DFT results

crystal, space group, case, theory, result
In2GaAlO6, P-6m2, -, DFT (PBE), cell parameter a 3.329 Å; c lattice constant 12.12 Å; mass per unit volume 6.028 g cm⁻³; mean NN distance 1.985 Å; shortest O–X distance (X in the first shell) 1.888 Å; first-shell O bond distance (max.) 2.207 Å
GeSi11, Pmm2, under uniaxial strain of +2% in the [010] direction, DFT (PBEsol), cell parameter a 3.857 Å; b-axis length 11.83 Å; c lattice constant 5.408 Å; mass per unit volume 2.567 g cm⁻³; mean NN distance 2.363 Å; shortest Ge–X distance (X in the first shell) 2.392 Å
Nd3Fe5GeO14, P3, -, PBE+U, cell parameter a 8.188 Å; c lattice constant 5.212 Å
PbGeP2, P3m1, -3.6% biaxial strain in the (0001) plane, r2SCAN+D3(BJ), cell parameter a 3.664 Å; c lattice constant 8.775 Å; mass per unit volume 5.564 g cm⁻³; mean NN distance 2.378 Å; shortest P–X distance (X in the first shell) 2.281 Å; first-shell P bond distance (max.) 2.351 Å